Crystal  Symmetry  Functional  Result
monoclinic Au5Sn2Sb2  C2/m  r2SCAN+rVV10  resistivity times mean free path along worst axis 28.0 ×10⁻¹⁶ Ω m²
Ti4Sn2CO  P-3m1  r2SCAN meta-GGA  resistivity times mean free path along worst axis 29.9 ×10⁻¹⁶ Ω m²
BaCu3Zn  P21/m  r2SCAN meta-GGA  resistivity times mean free path along worst axis 43.5 ×10⁻¹⁶ Ω m²
orthorhombic Pd8AgAl2  Immm  r2SCAN meta-GGA  resistivity times mean free path along worst axis 16.8 ×10⁻¹⁶ Ω m²
tetragonal La2Au4ZnGa3  P-4m2  r2SCAN meta-GGA  resistivity times mean free path along worst axis 33.1 ×10⁻¹⁶ Ω m²
orthorhombic La2PdCuGe4  Amm2  r2SCAN meta-GGA  resistivity times mean free path along worst axis 35.1 ×10⁻¹⁶ Ω m²
rhombohedral Sc4NiCu2Ga  R-3m  r2SCAN meta-GGA  resistivity times mean free path along worst axis 12.1 ×10⁻¹⁶ Ω m²
monoclinic FeCo6Ga3  P2_1/m  r2SCAN meta-GGA  resistivity times mean free path along worst axis 19.7 ×10⁻¹⁶ Ω m²; spin polarisation of current 93 %
orthorhombic MnAl2  Cmmm  r2SCAN meta-GGA  resistivity times mean free path along worst axis 38.7 ×10⁻¹⁶ Ω m²
orthorhombic Y3RhIr2ZnSn2  Amm2  r2SCAN meta-GGA  resistivity times mean free path along worst axis 48.2 ×10⁻¹⁶ Ω m²
SrPd4Zn6  P-6m2  r2SCAN meta-GGA  resistivity times mean free path along worst axis 12.3 ×10⁻¹⁶ Ω m²
orthorhombic BaAg2AuIn  Imm2  r2SCAN meta-GGA  resistivity times mean free path along worst axis 23.9 ×10⁻¹⁶ Ω m²